Calculated properties

Compound & Symmetry & System & Method & Substitution energy [eV] \\
\hline
GeSb$_{2}$Se$_{2}$Te$_{2}$ & Cm & S-for-Te substitution (next to 3 Ge and 3 Sb), site fraction 1/12 & r²SCAN+rVV10 & -0.23 \\